{"formula": "ordered Mg0.625Zn0.375O", "sg": "P2/m", "case": "neutral O vacancy (site 4 of 4), periodic cell with 32 atoms", "xc": "r2SCAN", "mean radial displacement of the defect's first coordination shell (positive outward) [Å]": -0.030, "displacement d_max of the most displaced host atom [Å]": 0.251}
{"formula": "Ti3Nb2CN4", "sg": "I4mm", "case": "neutral C vacancy, 50-atom cell", "xc": "r2SCAN", "mean radial displacement of the defect's first coordination shell (positive outward) [Å]": 0.051, "displacement d_max of the most displaced host atom [Å]": 0.106}
{"formula": "Nb4AsP3", "sg": "Pc", "case": "neutral P-on-As antisite, 32-atom cell", "xc": "r2SCAN", "mean radial displacement of the defect's first coordination shell (positive outward) [Å]": -0.041, "displacement d_max of the most displaced host atom [Å]": 0.043}
{"formula": "ordered Zr1.5Ti1.5Au", "sg": "Pmm2", "case": "neutral Zr vacancy (site 2 of 2), periodic cell with 32 atoms", "xc": "r2SCAN", "mean radial displacement of the defect's first coordination shell (positive outward) [Å]": -0.105, "displacement d_max of the most displaced host atom [Å]": 1.277}
{"formula": "C3Sn2Zr5", "sg": "P-1", "case": "neutral Zr vacancy (site 3 of 3), periodic cell with 30 atoms", "xc": "r2SCAN", "mean radial displacement of the defect's first coordination shell (positive outward) [Å]": 0.167, "displacement d_max of the most displaced host atom [Å]": 0.172}
{"formula": "MnRh6Ti5", "sg": "P2/m", "case": "neutral Ti vacancy (next to 8 Rh and 4 Ti), periodic cell with 24 atoms", "xc": "r2SCAN", "mean radial displacement of the defect's first coordination shell (positive outward) [Å]": -0.017, "displacement d_max of the most displaced host atom [Å]": 0.242}
{"formula": "Nb5Si6Ti5", "sg": "Cm", "case": "neutral Si vacancy (site 1 of 4), periodic cell with 48 atoms", "xc": "r2SCAN", "mean radial displacement of the defect's first coordination shell (positive outward) [Å]": 0.013, "displacement d_max of the most displaced host atom [Å]": 0.230}
{"formula": "ordered W0.75Mo0.25Si2", "sg": "Cmmm", "case": "neutral W vacancy (site 1 of 2), periodic cell with 24 atoms", "xc": "r2SCAN", "mean radial displacement of the defect's first coordination shell (positive outward) [Å]": -0.043, "displacement d_max of the most displaced host atom [Å]": 0.054}
{"formula": "IrNbNi4", "sg": "F-43m", "case": "neutral antisite Ir on the Nb sublattice, periodic cell with 24 atoms", "xc": "PBEsol", "mean radial displacement of the defect's first coordination shell (positive outward) [Å]": -0.011, "displacement d_max of the most displaced host atom [Å]": 0.021}
{"formula": "Ta2Nb6AsP7", "sg": "Pm", "case": "neutral Ta-on-Nb antisite (site 2 of 6), 32-atom cell", "xc": "r2SCAN", "mean radial displacement of the defect's first coordination shell (positive outward) [Å]": -0.003, "displacement d_max of the most displaced host atom [Å]": 0.008}
{"formula": "MgPd12Sc3", "sg": "P4/mmm", "case": "neutral Sc vacancy (site 2 of 2), periodic cell with 32 atoms", "xc": "r2SCAN", "mean radial displacement of the defect's first coordination shell (positive outward) [Å]": -0.047, "displacement d_max of the most displaced host atom [Å]": 0.131}
{"formula": "CoIr3La2Si4", "sg": "P-4m2", "case": "neutral Si vacancy (next to 2 Co, 2 Ir and 1 Si), periodic cell with 30 atoms", "xc": "r2SCAN", "mean radial displacement of the defect's first coordination shell (positive outward) [Å]": 0.048, "displacement d_max of the most displaced host atom [Å]": 0.117}
{"formula": "Al4GaIn3P8", "sg": "Pm", "case": "neutral P vacancy (site 2 of 8), periodic cell with 32 atoms", "xc": "r2SCAN", "mean radial displacement of the defect's first coordination shell (positive outward) [Å]": -0.064, "displacement d_max of the most displaced host atom [Å]": 0.394}
{"formula": "Sr2MgAg4Ga3", "sg": "P-4m2", "case": "neutral Mg-on-Ag antisite (site 1 of 3), 30-atom cell", "xc": "r2SCAN", "mean radial displacement of the defect's first coordination shell (positive outward) [Å]": 0.086, "displacement d_max of the most displaced host atom [Å]": 0.118}
{"formula": "Al4Ga2N3P3", "sg": "Cm", "case": "neutral Al vacancy (site 2 of 4), periodic cell with 48 atoms", "xc": "r2SCAN", "remark": "doubtful: the result may have an error that comes from the set-up or the analysis", "mean radial displacement of the defect's first coordination shell (positive outward) [Å]": 0.517}
{"formula": "Hf5ScSi4", "sg": "P4/m", "case": "neutral Hf vacancy (6-fold site), periodic cell with 40 atoms", "xc": "r2SCAN", "mean radial displacement of the defect's first coordination shell (positive outward) [Å]": -0.002, "displacement d_max of the most displaced host atom [Å]": 0.056}
{"formula": "Au8Ga2Sb", "sg": "P-1", "case": "neutral Au vacancy (8-fold site), 33-atom cell", "xc": "PBEsol", "mean radial displacement of the defect's first coordination shell (positive outward) [Å]": -0.319, "displacement d_max of the most displaced host atom [Å]": 2.436}
{"formula": "LaRhPtAl2", "sg": "P4/nmm", "case": "neutral La vacancy, 30-atom cell", "xc": "r2SCAN", "mean radial displacement of the defect's first coordination shell (positive outward) [Å]": -0.029, "displacement d_max of the most displaced host atom [Å]": 0.092}
{"formula": "Mg3Pt12Sc", "sg": "P4/mmm", "case": "neutral antisite Sc on the Mg sublattice (site 1 of 2), periodic cell with 32 atoms", "xc": "r2SCAN", "mean radial displacement of the defect's first coordination shell (positive outward) [Å]": 0.012, "displacement d_max of the most displaced host atom [Å]": 0.036}
{"formula": "As3Mo3Rb2", "sg": "P-6m2", "case": "neutral Mo vacancy (site 2 of 2), periodic cell with 32 atoms", "xc": "r2SCAN", "mean radial displacement of the defect's first coordination shell (positive outward) [Å]": -0.072, "displacement d_max of the most displaced host atom [Å]": 0.387}
{"formula": "CdO4Pd3", "sg": "Pm-3n", "case": "neutral Cd vacancy, periodic cell with 32 atoms", "xc": "r2SCAN", "mean radial displacement of the defect's first coordination shell (positive outward) [Å]": 0.137, "displacement d_max of the most displaced host atom [Å]": 0.137}
{"formula": "Ca3Ni7Pt2", "sg": "R-3m", "case": "neutral antisite Ni on the Pt sublattice, periodic cell with 36 atoms", "xc": "PBEsol", "mean radial displacement of the defect's first coordination shell (positive outward) [Å]": -0.048, "displacement d_max of the most displaced host atom [Å]": 0.059}
{"formula": "Al2Fe2Ir2TiZr", "sg": "P-4m2", "case": "neutral Ir vacancy, periodic cell with 32 atoms", "xc": "r2SCAN", "mean radial displacement of the defect's first coordination shell (positive outward) [Å]": -0.031, "displacement d_max of the most displaced host atom [Å]": 0.209}
{"formula": "Ga7P4Sb3", "sg": "Cm", "case": "neutral antisite Sb on the P sublattice (site 3 of 4), periodic cell with 42 atoms", "xc": "r2SCAN", "mean radial displacement of the defect's first coordination shell (positive outward) [Å]": 0.193, "displacement d_max of the most displaced host atom [Å]": 0.203}